DFT results

N on O's site in amorphous In-Ga-Zn oxide (In:Ga:Zn = 4:2:3), at an O site originally bonded to Zn at 2.08 Å, In at 2.11 Å, In at 2.18 Å, In at 2.21 Å; DFT-r2SCAN (remark: a learned potential made the glass; not checked against measurements, and a related check on crystals missed; one site in one model); (+1/-1) thermodynamic transition level above the valence band edge: 0.45 eV